Crystal	Space group	Case	Theory	Remark	Result	experiment
Sr$_{2}$C$_{3}$	Fdd2, no. 43	p-type transport	r²SCAN with spin–orbit coupling	The undoped crystal's own electrons and holes change the coefficient by 10 μV/K or more up to 10¹⁸ per cm³ at 900 K, and the second set's often at heavier doping and lower temperature too. Those values hang on the gap, and on giving electrons and holes the same relaxation time. r2SCAN usually makes a gap too narrow. HSE06 gives these bands a gap of 1.70 eV	absolute Seebeck coefficient S(T = 900 K) at doping level N = 1e+18 cm⁻³ 707 μV K⁻¹; absolute Seebeck coefficient S(T = 900 K) at doping level N = 1e+19 cm⁻³ 531 μV K⁻¹; absolute Seebeck coefficient S(T = 900 K) at doping level N = 1e+20 cm⁻³ 335 μV K⁻¹; absolute Seebeck coefficient S(T = 900 K) at doping level N = 1e+21 cm⁻³ 153 μV K⁻¹	-
CuInTe$_{2}$	Pmn2$_{1}$, no. 31	-	r²SCAN+rVV10	-	average phonon frequency 114 1/cm; Debye temperature Θ$_{D}$ based on the mean phonon frequency ⟨ω⟩ 219 K; largest phonon band gap 7 1/cm; zero-point energy (ZPE) 21.2 meV per atom; specific heat c$_{v}$ at 298 K 0.223 J/g·K	CuInTe2 (I-42d): Debye temperature 191.4 K (T to 0 K limit)
Ge5Se4S	C2/m	-	r2SCAN	-	minimum germanium–sulfur bond distance d$_{min}$ 2.74 Å; minimum germanium–selenium bond distance d$_{min}$ 2.77 Å	-
NaErGeO$_{4}$	Pnma, no. 62	evaluated at temperature T = 300 K	r2SCAN	-	frequency at 50% cumulative lattice thermal conductivity 53 1/cm; frequency at 90% cumulative lattice thermal conductivity 127 1/cm	-
SmAsO$_{4}$	I4$_{1}$/a, no. 88	evaluated at temperature T = 600 K	r2SCAN	-	frequency at 50% cumulative lattice thermal conductivity 70 1/cm; frequency at 90% cumulative lattice thermal conductivity 208 1/cm	-
Sn$_{3}$S$_{4}$	C2/m, no. 12	-	r²SCAN with spin–orbit coupling	The undoped crystal's own electrons and holes change the coefficient by 10 μV/K or more up to 10¹⁸ per cm³ at 600 K and up to 10¹⁹ at 900 K, and the second set's often at heavier doping and lower temperature too. Those values, of which some even have their sign reversed, hang on the gap, and on giving electrons and holes the same relaxation time. r2SCAN usually makes a gap too narrow. HSE06 gives these bands a gap of 0.73 eV	undoped conductivity-to-relaxation-time ratio in the third most conductive principal direction at 300 K 3.6e-05 ×10¹⁸ per Ω m s; undoped conductivity-to-relaxation-time ratio in the third most conductive principal direction at 600 K 0.013 ×10¹⁸ per Ω m s; undoped conductivity-to-relaxation-time ratio in the third most conductive principal direction at 900 K 0.17 ×10¹⁸ per Ω m s	-
BiIn3Te2	I4/mmm	-	r2SCAN	-	superconducting energy gap 0.22 meV; relative width of the superconducting gap distribution 41 %; London penetration depth λ$_{L}$ 44 nm; SC coherence length (ξ) 620 nm; γ (with electron-phonon mass enhancement) 7.8 mJ/(K² mol of formula units); electronic density of states N(E$_{F}$) for both spin directions 0.34 per eV per atom	-
BiOSe	I4/mmm, no. 139	electron carriers	HSE06 with spin–orbit coupling	-	absolute Seebeck coefficient S(T = 600 K) at doping level N = 1e+18 cm⁻³ -552 μV K⁻¹; absolute Seebeck coefficient S(T = 600 K) at doping level N = 1e+19 cm⁻³ -356 μV K⁻¹; absolute Seebeck coefficient S(T = 600 K) at doping level N = 1e+20 cm⁻³ -175 μV K⁻¹; absolute Seebeck coefficient S(T = 600 K) at doping level N = 1e+21 cm⁻³ -50 μV K⁻¹	-